DFT results

Q: What does rev-vdW-DF2 give for Zr substituting for Hf (10-fold site) in Hf4Ni3P8 in P-4m2 (12.5% Zr)?
A: The density of states within about 0.4 eV of the Fermi energy is 0.426 states/eV per atom.

Q: What does r²SCAN give for monoclinic CaPt$_2$Zn in C2/m?
A: The density of states within about 0.4 eV of the Fermi energy is 0.347 states/eV per atom.

Task: estimate the optB88-vdW result for a neutral nitrogen vacancy defect (next to 3 Mo, 1 Ta and 2 W) in monoclinic Mo$_2$N$_4$TaW in C2 (24-atom cell).
Answer: density of states within about 0.4 eV of the Fermi energy 0.406 states/eV per atom

Q: What does GGA-PBEsol give for a neutral aluminum vacancy defect in triclinic AlGa$_3$La$_3$ in P-1 (28-atom cell)?
A: The density of states within about 0.4 eV of the Fermi energy is 0.734 states/eV per atom.

Q: What does SG4 give for a neutral gallium-on-titanium antisite defect in tetragonal ordered Hf$_{0.5}$Ti$_{0.5}$NiCuGa in P-4m2 (32-atom cell)?
A: The density of states within about 0.4 eV of the Fermi energy is 0.474 states/eV per atom.

Q: What does r2SCAN+D3(BJ)-ATM give for aluminum-site tin (next to 6 Al and 6 Cu) in rhombohedral Al$_4$Cu$_3$ in R-3m (25% Sn)?
A: The density of states within about 0.4 eV of the Fermi energy is 0.293 states/eV per atom.

Task: estimate the vdW-DF-cx result for indium-site silicon (14-fold site) in rhombohedral Ca$_4$In$_3$Mg in R-3m (1 in 12).
Answer: density of states within about 0.4 eV of the Fermi energy 0.475 states/eV per atom

Q: What does HISS give for aluminum-site cadmium in monoclinic Ag$_2$Al$_2$Zn$_3$ in C2/m (1 in 8)?
A: The density of states within about 0.4 eV of the Fermi energy is 0.256 states/eV per atom.

Q: What does GGA-PBEsol give for monoclinic InS$_2$Tb in C2/m?
A: The density of states within about 0.4 eV of the Fermi energy is 1.388 states/eV per atom, the spin polarization near the Fermi level is -97.96 % and the maximum site-projected spin moment is 5.759 μ_B.

Task: estimate the HSE06 result for WMnPd14 in P4/mmm.
Answer: density of states within about 0.4 eV of the Fermi energy 0.619 states/eV per atom, spin polarization near the Fermi level -14.36 % and maximum site-projected spin moment 4.451 μ_B

Q: What does HSE12s give for tetragonal Cu$_6$GaO$_8$ in I4/mmm?
A: The density of states within about 0.4 eV of the Fermi energy is 0.347 states/eV per atom.

Q: What does r²SCAN give for antimony-site manganese in cubic Ba$_2$MgO$_6$Sb in Fm-3m (1 in 4) (remark: doubtful: the cells may be in different spin or electronic states, so their differences needn't come from the stated change)?
A: The density of states within about 0.4 eV of the Fermi energy is 0.527 states/eV per atom.

Task: estimate the HSE06 result for Fe substituting for Pt in fluorite-type PtSn2 in Fm-3m (1 in 8) (remark: doubtful).
Answer: density of states within about 0.4 eV of the Fermi energy 0.222 states/eV per atom

Q: What does rMS-RPBEl give for monoclinic B$_3$C$_3$Si$_4$Ti$_{10}$ in P2/m?
A: The density of states within about 0.4 eV of the Fermi energy is 0.317 states/eV per atom.

Task: estimate the GGA-PBEsol result for cesium-site barium in tetragonal AgCl$_3$Cs in I4/mmm (1 in 6).
Answer: density of states within about 0.4 eV of the Fermi energy 0.240 states/eV per atom

Q: What does GGA-PBEsol give for silicon-site indium (site 2 of 2) in rhombohedral C$_5$Si$_2$TiW$_2$ in R3m (1 in 8)?
A: The density of states within about 0.4 eV of the Fermi energy is 0.378 states/eV per atom.